First-principles data

Calculations on CsZn2PuBr8 (space group R-3, rhombohedral) with r2SCAN+U yield a Cs 5p electron count per atom (filled states) of 6.0, a DOS-weighted average of E − E_VBM over occupied Cs 5p states of -6.81 eV, a Zn 3d electron count per atom (filled states) of 10, a DOS-weighted average of E − E_VBM over occupied Zn 3d states of -5.79 eV, a Pu 6d electron count per atom (filled states) of 1.8 and a Pu 5f electron count per atom (filled states) of 5.2. Calculations on Ca2In3Si2 (space group C2/m, monoclinic) with DFT-r2SCAN yield a perceptual lightness L* of 82, an a* of 0.00, a b* coordinate in CIELAB colour space of 0.00 and a C*_ab of 0.00. Calculations on Ba4TiAs4 (space group P4_2/nmc, tetragonal) with r2SCAN+rVV10 yield a formation enthalpy of -1.34 eV per atom. Calculations on BiRh3Te5 (space group P2/m) with DFT-r2SCAN yield a Te 5s electron count per atom (filled states) of 1.8, an occupied Te 5s band center relative to the Fermi level of -12.32 eV, a Te 5p electron count per atom (filled states) of 4.0 and an occupied Te 5p band center relative to the Fermi level of -4.19 eV.